DFT results

According to r²SCAN, cubic calcium indium oxide (Ca6In2O) (Fm-3m) (remark: the magnetic order is undecided) has a net moment of 0.2 μB per atom.